## strontium hydrogen selenite (P1̄, #2)
r2SCAN+rVV10 results
d_interlayer (bulk): 7.23 Å
shortest interlayer contact distance d_min: 1.78 Å

## orthorhombic magnesium silicon nitride, N self-interstitial
HSE06 results
trap level Et − Ev (2+/+): 0.69 eV
trap depth Ec − Et (2+/+): 4.84 eV
trap level Et − Ev (+/0): 1.52 eV
trap depth Ec − Et (+/0): 4.01 eV
trap level Et − Ev (0/-): 2.44 eV
trap depth Ec − Et (0/-): 3.09 eV

## Gd2W4O15 (P21/c), (011) surface, ending in O over 2 O, from the bulk band edges
HSE06 results
electron affinity (EA): 3.5 eV

## ordered CuGaSe₀.₅S₁.₅ (C2, #5), Si-on-Ga substitution
DD-RSH-CAM results
remark: further charges may be stable
trap level Et − Ev (+/-): 2.45 eV
trap depth Ec − Et (+/-): 0.06 eV

## ordered Mg₀.₇₅Zn₀.₂₅O (Cm, #8), neutral vacancy on the Mg sublattice, site 2a at 0.25 0 0.92, Mg-rich
r²SCAN results
E_f: 9.2 eV

## zinc diarsenide (P4₃2₁2, #96), vacancy on the As sublattice, site 8b at 0.0 0.98 0.87, in the growth that favours it most
r2SCAN with HSE06 band edges results
formation energy with the Fermi level at midgap: 2.10 eV

## NaSr3SbO6 (R-3c), (11-20) surface, ending in 2 Sr over 2 O, from the bulk band edges
HSE06 results
ionization potential (IP): 4.8 eV

## D019 MoCo3 (P63/mmc), (10-11) surface, ending in MoCo over 2 Co
r²SCAN results
workfunction: 4.2 eV

## GaCuSr₂O₃S(100) slab (P4/nmm, #129), terminated by GaCuSr2O3S over GaCuSr2O3S
r²SCAN results
height of occupied surface states above the valence-band maximum (VBM): 0.31 eV
energy of the lowest unoccupied surface state below the CBM: 0.40 eV
mean of the two principal surface stresses (tension positive): 0.9 N/m

## AgMg₂Sr(100) slab (Cmcm, #63), terminated by AgMg2Sr over AgMg2Sr
r²SCAN results
mean of the two principal surface stresses (tension positive): 0.6 N/m

## filled skutterudite LaRu4As12 (Im-3), (100) surface, ending in LaAs4 over 4 As and, on the other side, ending in 4 As over 4 Ru
r²SCAN results
average surface energy: 1.12 J m-2
average of the principal surface stresses (mean of both faces, tension positive): 0.1 N/m

## ordered Mg₀.₂Cd₀.₈S (I4̄, #82), vacancy on the S sublattice, site 2c at 0 0.5 0.25, in the growth that favours it most
r2SCAN+rVV10 with HSE06 band edges results
formation energy with the Fermi level at midgap: 1.35 eV

## VAl₂.₂₅Pt₀.₇₅ (I4/mmm, #139), substitutionally disordered alloy
r²SCAN results
ΔHf: -0.5 eV atom⁻¹

## Ba3In2O6 (I4/mmm), Mg on In's site
r2SCAN with HSE06 band edges results
remark: further charges may be stable
trap level Et − Ev (0/-): 0.68 eV
trap depth Ec − Et (0/-): 1.42 eV

## A-lanthanum oxide, complex of a N-on-O substitution and interstitial H
r²SCAN results
remark: the host may rearrange around N_O–H_i(+2)
trap level Et − Ev (2+/0): 0.73 eV

## AgInS₂O₈ (C2/m, #12), F-on-O substitution, site 4i at 0.27 0 0.11, in the growth that favours it most
r2SCAN with HSE06 band edges results
formation energy at the VBM for charge state +1: -0.64 eV
formation energy at the VBM for charge state -1: 4.04 eV